| formula | symmetry | system | functional | remark | result |
|---|---|---|---|---|---|
| RhAl | Pm-3m, #221 | Cu-for-Al substitution, element-rich limits at μ<sub>i</sub> = μ<sub>i</sub>(pure element) or where a vacancy formation energy reaches zero, other compounds neglected | DFT-r2SCAN | not checked against measurements | solution energy (Rh-rich, Cu from bulk Cu) -0.68 eV; solution energy (Al-rich, Cu from bulk Cu) 1.10 eV |
| amorphous indium-gallium oxide (1:2 In:Ga) | - | In atom (neighbours O at 2.13, 2.13, 2.13, 2.17, 2.34 and 2.51 Å; nearest metal Ga at 3.17 Å; 4.41 Å from the defect) at an O vacancy holding one H (charge 0; as H on metal; the missing O was bonded to 3 Ga; nearest metals Ga at 1.6 Å, Ga at 1.9 Å, Ga at 2.3 Å, In at 3.3 Å and In at 3.7 Å) | DFT-r2SCAN | a learned potential made the glass; it may ionize in a larger cell; this form is never the stable one in HSE06 | net s spin on the atom (in its PAW sphere) 0.008 electrons; net p spin on the atom (in its PAW sphere) 0.002 electrons; net d spin on the atom (in its PAW sphere) 0.000 electrons |
| non-crystalline In–Ga–Zn oxide with [In]:[Ga]:[Zn] = 3:1:2 | - | Ga atom (neighbours O at 1.85, 1.87 and 1.89 Å; nearest metal Zn at 2.89 Å; 1.78 Å from the defect) with the most spin in its sphere at an O vacancy with one H 3.6 Å away (charge 0; as H on metal; the missing O was bonded to 3 In and 1 Ga; the metals nearest to the vacant site are Zn at 1.7 Å, Ga at 1.8 Å, In at 2.5 Å, Zn at 2.9 Å and Zn at 3.5 Å) | LAK on r²SCAN geometries | a learned potential made the glass; this form is never the stable one in HSE06 | net s spin on the atom (in its PAW sphere) 0.082 electrons; net p spin on the atom (in its PAW sphere) 0.092 electrons; net d spin on the atom (in its PAW sphere) 0.010 electrons |
| OH-terminated MgO(111) with a bridging OH density of 13.1 nm⁻² | - | surface O atom (bonded to H and 3 Mg, and to Ti of the adsorbate; 0.2 Å above the adsorbate-free surface's top heavy atom; one of 2 alike) beside the adsorbed product of the step O-H* + TiCl4 → O-TiCl3* + HCl, θ = 1.09 nm⁻² | r²SCAN on r²SCAN+rVV10 geometries | the product may have lower forms | Bader charge of O (ground state) -1.42 e; Bader charge of O (with the core hole, counting its charge) -0.91 e |
| PtAl<sub>2</sub> | Fm-3m, #225 | Mg diffusing by the vacancy mechanism, replacing aluminum, with an aluminum-site vacancy as its partner | DFT-r2SCAN | this method missed its lab check | activation energy of diffusion at a fixed vacancy concentration 0.92 eV |
| non-crystalline In–Ga–Zn oxide with [In]:[Ga]:[Zn] = 5:1:3 | - | O atom (bonded to 1 In and 3 Zn; 2.97 Å from the defect) at an O vacancy holding one H (charge -1; as H on metal; the missing O was bonded to 2 In, 1 Ga and 1 Zn; nearest metals Ga at 1.8 Å, In at 2.1 Å, In at 2.2 Å, Zn at 2.2 Å and In at 3.5 Å) | HSE06 on r²SCAN geometries | such values missed their lab check; a learned potential made the glass; it may ionize in a larger cell; metals trap two of the electrons, and in HSE06 such forms are almost never as stable as charge +1; the sign means little, as η is near 1 | quadrupole coupling C_Q of ¹⁷O -2.79 MHz |
| rutile SnO2 | P42/mnm | Ir on Sn's site, charge +1, spin 1, about D2h symmetry, nucleus: Sn with 6 O at 2.06 to 2.12 Å, 3.73 Å from the atom with the most spin, mean of 4 alike | PBEsol on HSE06 geometries | the isotropic part lacks core polarization | isotropic ¹¹⁹Sn hyperfine coupling a 16.0 MHz; axial ¹¹⁹Sn hyperfine coupling b (A∥ = a + 2b) 0.42 MHz |
| Ge dangling bond backed by two Si and one Ge near the interface of SiO<sub>2</sub> on relaxed Si<sub>0.5</sub>Ge<sub>0.5</sub>(001) | - | 1.4 Å into the Si0.5Ge0.5 from interface 1, total charge +1, reaction: Ge-H + H on an anion → bare Ge + H2 | DFT-HSE06 | one path at one site in one model; this method missed its lab check | energy of the transition state relative to the neutral dangling bond alone, H2 in the gas and a hole at the valence edge of Si0.5Ge0.5 0.53 eV; energy of the final state relative to the neutral dangling bond alone, H2 in the gas and a hole at the valence edge of Si0.5Ge0.5 0.14 eV |
| Ti at the coherent Cu(111)–2 ML h-BN interface | - | substituting on the most compressed Cu site, one solute atom per 0.66 nm², matched at 1:1 surface cells, rotated by 0°, BN strained by 0.7% and 0.7% | r²SCAN+rVV10 | not checked against measurements; an idealized interface, with no sites tried inside the BN | segregation energy from a substitutional site in bulk Cu (negative if bound) -0.04 eV |
| molybdenite (MoS<sub>2</sub>) | P6<sub>3</sub>/mmc, #194 | defect pair of a F-for-S substitution and a P-for-S substitution, 2H polytype, at the measured lattice, charge 0, atom: P with 3 Mo at 2.41 to 2.44 Å and 1 S at 3.12 Å, part of the defect | HSE06 ΔSCF on r²SCAN geometries | such values missed their lab check, which had only other elements | core-level P 2p binding-energy shift (relative to P on S's site at charge -1) 0.46 eV |
| a-Al<sub>2</sub>O<sub>3</sub> surface, no adsorbates | - | ligand transfer O* + COF2 → O-COF* + F*, which hands F to a top Al atom (originally bonded to 3 O), 1.11 nm² surface cell | r²SCAN+rVV10 | one patch of a glass that a learned potential made | zero-point correction to the adsorption energy before reaction 0.06 eV; zero-point correction to the reaction energy (from the separated reactants to the product) 0.05 eV |
| hydroxylated wurtzite ZnO(10-10), with 3.0 terminal OH, 3.0 bridging OH and 3.0 H2O per nm² | - | C atom (in C5H7O2; bonded to O and 2 C; one of 2 alike) of reacted acetylacetone (enol) (split into C5H7O2 (on Zn) and H (on O)), coverage 0.75 per nm² | r²SCAN ΔSCF on r²SCAN+rVV10 geometries | other products may be lower; less sure, as electrons probably drifted into a level that the hole pulls down | core-level C 1s binding energy (from the vacuum level of the adsorbate-free surface, calibrated to one measured line) 291.62 eV |